DFT results

* monolayer PtSSe on monolayer GaS, Se-Pt-S from the bottom, in AbbA CaB stacking, bottom-up stacking notation, uppercase anions, strained into a commensurate 1×1 cell: HSE06 on r2SCAN+rVV10 geometries (remark: not checked against measurements) calculated E$_{g}$ 2.27 eV
* polar orthorhombic (Pca21) ZrO$_{2}$ with Ga on 6.25% of the cation sites and compensating vacancies on 1.56% of the O sites, (001) film, biaxial strain ε = 0%, one Zr$_{30}$Ga$_{2}$O$_{63}$ quasirandom cell, lowest-lying unconstrained +P to −P path found, 32 f.u.: HSE06 on r2SCAN+rVV10 geometries calculated E$_{g}$ (at the transition state) 5.10 eV